Zr3MoSi2 (#65)
functional: DFT-r2SCAN
frequency of the lowest Γ-point optical mode (negative values denote imaginary frequencies): 124.5 cm⁻¹

ordered Ta0.5Nb0.5Bi (#25)
functional: DFT-HSE06
frequency of the lowest Γ-point optical mode (negative values denote imaginary frequencies): 41.57 cm⁻¹

Mn2Fe2Ni (#107)
functional: MEAM (force field)
frequency of the lowest Γ-point optical mode (negative values denote imaginary frequencies): 93.74 cm⁻¹

ZrRuRhGa (#216), +1.12% shear, axes [110] and [001]
functional: DFT-r2SCAN
frequency of the lowest Γ-point optical mode (negative values denote imaginary frequencies): 174.8 cm⁻¹

ordered Bi2Te1.5S1.5 (#31), +2.25% shear, axes [010] and [100]
functional: r2SCAN+D3(BJ)
frequency of the lowest Γ-point optical mode (negative values denote imaginary frequencies): 12.98 cm⁻¹

PbCdSe2 (#166), uniaxial [0001] strain of +2%
functional: DFT-PBEsol
frequency of the lowest Γ-point optical mode (negative values denote imaginary frequencies): 61.42 cm⁻¹
average κ_L at room temperature: 1.315 W/(m·K)
phonon thermal conductivity perpendicular to the c-axis at room temperature: 1.244 W/(m·K)
lattice thermal conductivity in the c direction at room temperature: 1.456 W/(m·K)
isotopically pure lattice thermal conductivity κ_pure at room temperature, averaged over x, y and z: 1.318 W/(m·K)

Cs4AuCuAs2 (#12), uniaxial [100] strain of -1.5%
functional: DFT-r2SCAN
frequency of the lowest Γ-point optical mode (negative values denote imaginary frequencies): 33.41 cm⁻¹
orientationally averaged electronic relative permittivity ε_r,∞: 6.317
long-wavelength refractive index n_∞ averaged over polarisation directions: 2.513

Rh2In2Sn (#164), +3% (0001) biaxial strain, out-of-plane dimension fixed
functional: DFT-r2SCAN
frequency of the lowest Γ-point optical mode (negative values denote imaginary frequencies): 89.16 cm⁻¹

TiNi3In2 (#123)
functional: DFT-PBEsol
frequency of the lowest Γ-point optical mode (negative values denote imaginary frequencies): 89.27 cm⁻¹
ρ_ab (phonon-limited, 300 K): 18.07 μΩ·cm
phonon contribution to the c-axis resistivity at room temperature: 56.38 μΩ·cm
electron-phonon coupling strength λ: 0.305
electron mean free path at room temperature: 8.214 nm

ScTiIrGa (#99)
functional: DFT-PBEsol
frequency of the lowest Γ-point optical mode (negative values denote imaginary frequencies): 107.2 cm⁻¹

GaAsSSe3 (#1), keeping the GaPSSe3 lattice
functional: DFT-PBEsol
frequency of the lowest Γ-point optical mode (negative values denote imaginary frequencies): 43.62 cm⁻¹

CuAlBr4 (#82)
functional: DFT-PBEsol
frequency of the lowest Γ-point optical mode (negative values denote imaginary frequencies): 43.29 cm⁻¹
orientationally averaged electronic relative permittivity ε_r,∞: 3.679
long-wavelength refractive index n_∞ averaged over polarisation directions: 1.918
linear birefringence (e-ray index minus o-ray index): 0.052